Calculated properties

crystal & system & functional & remark & thermodynamic threshold (T = 0 K) [eV] \\
\hline
the gas-phase dissociative electron attachment e⁻ + Mo(C6H6) → Mo⁻ + C6H6 & - & r²SCAN-D4//ωB97X-D3(BJ) & not checked against measurements & 0.37 \\
electron-impact ion-pair formation from gas-phase GaF$_2$Cl giving GaFCl⁺ and F⁻ & - & B2GP-PLYP-D3(BJ)//ωB97X-D3(BJ) & not checked against measurements & 10.42 \\
the gas-phase dissociative electron attachment e⁻ + Ir(CO)(NO) → Ir(NO)⁻ + CO & - & B2GP-PLYP-D3(BJ)//ωB97X-D3(BJ) & not checked against measurements & 1.28 \\
TaCl$_3$Br⁻ + Cl dissociation channel of electron attachment to an isolated TaCl$_4$Br molecule & - & B2GP-PLYP-D3(BJ)//ωB97X-D3(BJ) & not checked against measurements; a ground state's spin is unsure & 1.90 \\
the gas-phase dissociative electron attachment e⁻ + PCl2(SMe) → PCl2⁻ + SMe & - & r²SCAN-D4//ωB97X-D3(BJ) & not checked against measurements & 1.12 \\
gas-phase dissociative electron attachment e⁻ + AlCl2(hfac) → AlCl(hfac) + Cl⁻ & hfac: hexafluoroacetylacetonato & r²SCAN-D4//ωB97X-D3(BJ) & not checked against measurements & 0.93 \\
gas-phase dissociative electron attachment e⁻ + Sb(vinyl) → Sb⁻ + C2H3 & - & ωB97M-V//ωB97X-D3(BJ) & not checked against measurements & 1.44 \\
gas-phase dissociative ionization e⁻ + ZrCp(NH2) → ZrCp + NH2⁺ + 2 e⁻ & - & B2GP-PLYP-D3(BJ)//ωB97X-D3(BJ) & not checked against measurements; a ground state's spin is unsure & 15.61 \\
gas-phase dissociative electron attachment e⁻ + Ta(NEt)H3 → TaH3 + NEt⁻ & - & ωB97M-V//ωB97X-D3(BJ) & not checked against measurements & 6.22 \\
gas-phase dissociative electron attachment e⁻ + GaMe2(OSiMe3) → GaMe(OSiMe3)⁻ + CH3 & - & r²SCAN-D4//ωB97X-D3(BJ) & not checked against measurements & 1.43 \\
dipolar dissociation (DD) channel e⁻ + Ru(NH$_2$)$_2$ → [NH$_2$]⁻ + [Ru(NH$_2$)]⁺ + e⁻ (gas phase) & - & B2GP-PLYP-D3(BJ)//ωB97X-D3(BJ) & not checked against measurements; a ground state's spin is unsure & 9.78 \\
gas-phase reaction e + CF$_2$Cl → CFCl + F⁺ + 2e & - & r²SCAN-D4//ωB97X-D3(BJ) & not checked against measurements & 21.77 \\
gas-phase ion-pair formation e⁻ + Rh(EtCp)(CO)2 → Rh(CO)2⁺ + EtCp⁻ + e⁻ & - & ωB97M-V//ωB97X-D3(BJ) & not checked against measurements; a ground state's spin is unsure & 9.72 \\
gas-phase DI channel e⁻ + WOCl$_2$ → 2e⁻ + WOCl⁺ + Cl & - & CCSD(T)//ωB97X-D3(BJ) & not checked against measurements; some of this molecule's thresholds have a large triples correction; a ground state's spin is unsure & 13.10 \\
ionizing electron–molecule collision e + Si(CF$_3$) → CF$_3$ + Si⁺ + 2e in the gas phase & - & PBE0-D3(BJ)//ωB97X-D3(BJ) & not checked against measurements & 10.91 \\
electron-impact ion-pair formation from gas-phase RuOI$_2$ giving RuOI⁺ and I⁻ & - & r²SCAN-D4//ωB97X-D3(BJ) & not checked against measurements; a ground state's spin is unsure & 8.44 \\